Q: What does optB86b-vdW on r²SCAN geometries give for Au impurity in NbN (niobium nitride) (space group P6̄m2) (rich limits set by the pure elements or spontaneous vacancies, ignoring other compounds) (remark: the same calculation in r2SCAN missed its lab check; this route is in doubt)?
A: The equilibrium Ea for N-vacancy-assisted diffusion from the ground-state site, Nb-rich is 7.17 eV and the N-rich equilibrium activation enthalpy of diffusion via V_N, with its most stable site as the zero of energy is 15.18 eV.